DFT results

PBEsol run on Hf2ZnIn, (110)-cut slab, ~8 Å thick, outermost In replaced by Mg finished: vacuum work function = 3.96 eV
BEEF-vdW run on PtAg3 in C2/m, (010) surface, 7.1 Å film finished: vacuum work function = 4.60 eV
HSE06 run on Ba2Sr4Bi3O2(101) surface in I4/mmm, slab thickness = 9.9 Å finished: vacuum work function = 2.99 eV
PBEsol run on Ca3YHf2As6(010) surface in C2/m, slab thickness = 11.9 Å finished: vacuum work function = 4.55 eV